compound  method  interface energy [J/m^2]
Nb3Ge contact to O-terminated diamond(110)  r²SCAN  -3.06